DFT results

Task: estimate the r2SCAN result for Te substituting for Se in Tl3VSe4 (space group I-43m) (1 in 16).
Answer: unit-cell parameter a 7.854 Å, average nearest-neighbor distance at the doped site 2.517 Å and ΔV/V (per-atom volumes) 1.165 %

Q: What does r2SCAN give for Zr2PdGa (space group P4/mmm, tetragonal)?
A: The unit-cell parameter a is 3.062 Å, the lattice constant c is 7.826 Å, the density is 8.117 g cm⁻³, the mean nearest-neighbour distance is 2.914 Å and the minimum atomic pair distance r_min is 2.911 Å.

Q: What does r2SCAN give for substitutional tellurium on the arsenic site (Te_As) (site 1 of 2) in Ga3P2As (space group Pm, monoclinic) (25% Te-doped)?
A: The unit-cell parameter a is 6.865 Å, the b-axis lattice constant is 3.946 Å, the lattice constant c is 9.621 Å, the average distance from the dopant site to its 4 nearest neighbors is 2.670 Å and the ΔV/V (per-atom volumes) is 3.218 %.

Q: What does r2SCAN give for substitutional zinc on the copper site (Zn_Cu) in stannite-type Cu2HgSnSe4 (1 out of 8)?
A: The unit-cell parameter a is 5.900 Å, the lattice constant c is 11.51 Å, the average distance from the dopant site to its 4 nearest neighbors is 2.484 Å and the ΔV/V (per-atom volumes) is 1.473 %.